DFT results

When Ag1 Ga1 Sn1 [#216] (NM calculation) is calculated with r2SCAN+rVV10, the enthalpy of formation is 0.12 eV per atom.

When ScSi3N5 [Pbca] is calculated with r2SCAN, the enthalpy of formation is -1.43 eV per atom.

When MgBe8P6 [P2/m] is calculated with r2SCAN, the enthalpy of formation is -0.40 eV per atom.

When O54 Ti11 V13 [#2] is calculated with r2SCAN+U, the enthalpy of formation is -2.67 eV per atom.